Calculated properties

the reaction Ru(cymene)* → Ru* + cymene* on Ru(10-11), cymene: p-cymene / RPBE//rev-vdW-DF2 (remark: the path may rise further; only an estimate, as no saddle converged) / intrinsic activation energy of the surface step, from the adsorbed reactant: 1.55 eV
O-transfer step from adsorbed MoOI2 to the Mo(110) surface, MoOI2* → MoI2* + O* / RPBE//rev-vdW-DF2 (remark: the saddle has no imaginary mode on a rigid slab) / intrinsic activation energy of the surface step, from the adsorbed reactant: 0.10 eV